Calculated properties

Fr2KAm2Si4O14 [Cmmm] was studied in r2SCAN, where its EFG tensor eigenvalue Vzz for Fr equals -11.7 ×10²¹ V/m², its EFG asymmetry parameter η at the Fr site equals 0.05, its EFG tensor eigenvalue Vzz for K equals 1.20 ×10²¹ V/m², its EFG asymmetry parameter η at the K site equals 0.74, its absolute value of the nuclear quadrupole coupling constant of potassium equals 1.75 MHz and its highest nuclear quadrupole resonance frequency of potassium equals 0.951 MHz.
Ce2Zn5Pb [Cmcm] was studied in r2SCAN, where its worst-axis resistivity scaling figure of merit ρ0 × λ equals 76.4 ×10⁻¹⁶ Ω m² and its current spin polarization equals -22 %.
Within r2SCAN, SrMg6Ag4 [P-6m2] is found to have a worst-axis resistivity scaling figure of merit ρ0 × λ of 15.8 ×10⁻¹⁶ Ω m².
Within r2SCAN+rVV10, RbKRuCl6 [P312] is found to have a 3p-projected electron count per Cl site in the occupied bands of 5.5 and an occupied Cl 3p band centre relative to the VBM of -2.54 eV.
MgRu2Al10 [Cmcm] was studied in r2SCAN, where its density of states at the Fermi energy equals 0.25 per eV per atom.
Within r2SCAN+rVV10 shifted to the HSE06 gap, Tl3YBi2Se6 [C2/m] is found to have a static refractive index n(0) of 3.47, an ε∞ of 12.0, an optical constant n at 589 nm of 4.55, a birefringence in the long-wavelength limit of 0.072, an optical birefringence at 589 nm of 0.227 and an optical absorption edge at 1 μm⁻¹ (direct transitions only) of 1.86 eV.
Within r2SCAN+U+rVV10, KBiMn2Cl8 [P-1] is found to have an occupied Mn 3d band centre relative to the VBM of -2.86 eV, a 3p-projected electron count per Cl site in the occupied bands of 5.6 and an occupied Cl 3p band centre relative to the VBM of -2.14 eV.
SrRhCu3 [Cmcm] was studied in r2SCAN, where its formation energy from the elements equals 0.0 eV/atom.
YPd4Si [Cmmm] was studied in r2SCAN, where its unscreened Drude ħω_p equals 4.74 eV, its smallest eigenvalue of the unscreened plasma frequency tensor equals 3.84 eV, its lowest-energy plasmon equals 12.23 eV, its localized surface plasmon resonance quality factor −ε1/ε2 at 633 nm equals 0.62, its solar absorptivity of the opaque material equals 35 % and its visible light transmittance of a 10 nm film equals 31 %.
K3TbSi3O8(OH)2 [Pnma] was studied in r2SCAN, where its me* (DOS) equals 0.49 mₑ, its 300 K effective density of conduction-band states NC equals 8.5e+18 cm^-3, its splitting between the lowest and second-lowest conduction bands equals 0.78 eV, its hole mass equals 12 mₑ, its m*_DOS,h equals 15 mₑ and its effective density of states in the valence band at 300 K equals 1.5e+21 cm^-3.
Within r2SCAN+rVV10, HfCl3 (hafnium trichloride) [P6_3/mcm] is found to have a lightness (L*) of 65, a CIELAB a* of -9, a yellowness (b*) of 42 and a C*ab of 42.
YIrF6 [R-3] was studied in r2SCAN, where its electron band mass equals 1.90 mₑ.
Pt6ZnAl [P4/mmm] was studied in r2SCAN, where its worst-axis resistivity scaling figure of merit ρ0 × λ equals 8.90 ×10⁻¹⁶ Ω m².
Within r2SCAN, AuZn [P2/m] is found to have a mean Bader atomic volume of gold of 19.9 Å3 and a mean Bader atomic volume of zinc of 11.3 Å3.
Ba2Lu(BO3)2Cl [P21/m] was studied in r2SCAN, where its effective mass of electrons at an angle of 3° to the crystallographic c axis equals 0.78 mₑ, its electron effective mass at 3° from the normal to the bc plane equals 1.1 mₑ and its conduction-band effective mass along b equals 1.4 mₑ.
Within r2SCAN, NaPbAlF6 [P-31c] is found to have an effective mass of conduction electrons within the a–b plane of 0.91 mₑ and an electron effective mass along c of 0.70 mₑ.